When TiTaCN in R3m is calculated with PBEsol, the formation enthalpy is -1.23 eV per atom.
When TaPb2LuO6 in P4/mmm is calculated with PBEsol, the formation enthalpy is -2.31 eV per atom.
When Ge6S3Se2Te in P4/mmm is calculated with PBE, the formation enthalpy is -0.13 eV per atom.
We ran revTPSS on HgAg in P2_13 (remark: doubtful: it includes the strain energy of another functional's geometry) and found that its formation enthalpy is 0.07 eV per atom.
We ran optB88-vdW on ScB5P6 in Amm2 and found that its formation enthalpy is 0.12 eV per atom.
When HgGeSe2 in P-6m2 is calculated with LDA (remark: doubtful: it includes the strain energy of another functional's geometry), the formation enthalpy is 0.10 eV per atom.
When CrTa2Si6 in C222 is calculated with MACE-MPA-0 (machine-learned potential), the formation enthalpy is -0.40 eV per atom.
When Mn3Ba2Ge in Pmc2_1 is calculated with PBE, the formation enthalpy is 0.22 eV per atom.
We ran PBE on BaPbZr2O6 in P4/mmm and found that its formation enthalpy is -2.88 eV per atom.
We ran r2SCAN on SrGeTeS6 in P-31m and found that its formation enthalpy is -0.38 eV per atom.
When NiPtCoCu in Pmmm is calculated with rev-vdW-DF2 (remark: doubtful: it includes the strain energy of another functional's geometry), the formation enthalpy is 0.01 eV per atom.
When TiZr3Se8 in P-43m is calculated with MACE-MPA-0 (machine-learned potential), the formation enthalpy is -1.03 eV per atom.
When Ru2WTi in P4/mmm is calculated with r2SCAN, the formation enthalpy is -0.30 eV per atom.
We ran rSCAN on a sheet of HfSSe (remark: doubtful: it includes the strain energy of another functional's geometry) and found that its formation enthalpy is -1.68 eV per atom.
When MoTiN2 in P3m1 is calculated with PBE, the formation enthalpy is -0.96 eV per atom.
When Cs2AuBiBr6 in P4/mmm is calculated with PBE, the formation enthalpy is -1.11 eV per atom.